Simulation summary

amorphous SiO<sub>2</sub> slab bearing 4.1 OH per square nanometer of surface, band of the C-H stretch of CH3 bonded to C (one mode per cell) at the reacting site before the step (O)2Hf(NEtMe)2* + H2O → (O)2Hf(NEtMe)(OH)* + HNEtMe (earlier: Hf(NEtMe)4 binds at O-H and loses NEtMe as HNEtMe, then the grafted group loses NEtMe as HNEtMe to another O-H), 1.5 nm² supercell by rev-vdW-DF2 (remark: not checked against measurements; one small patch, and a learned potential made the glass) → out-of-plane IR intensity per cell 1.2 km/mol
clean Ir(111), band of the antisymmetric Pt-C stretch of CH3 bonded to Pt (one mode per cell) at the reacting site after the step Pt(MeCp)Me3 → Pt(MeCp)Me2* + Me*, 1.0 nm² supercell by rev-vdW-DF2 (remark: not checked against measurements; other bonds also changed, which the equation doesn't show; the product may have lower forms) → out-of-plane IR intensity per cell 0.2 km/mol
(2×1) reconstruction of clean Si(001), band of the bend of SnH bonded to three Si (2 modes per cell) at the reacting site after the step GeH4(g) → GeH3* + H* (at the two atoms of one dimer (bare Si and bare Sn)), 2.4 nm² supercell by rev-vdW-DF2 (remark: not checked against measurements; the product may have lower forms) → out-of-plane IR intensity per cell 0.6 km/mol
amorphous HfO<sub>2</sub> slab bearing 6.7 OH per square nanometer of surface, band of the antisymmetric Hf-O stretch of OH bonded to two Hf (one mode per cell) at the reacting site after the step O-H* + HfCl4 → O-HfCl3* + HCl, 1.2 nm² supercell by DFT (PBEsol) (remark: not checked against measurements; one small patch, and a learned potential made the glass; the product may have lower forms; rough, from few k-points) → absolute IR intensity A per cell (E ∥ surface, both directions summed) 190 km/mol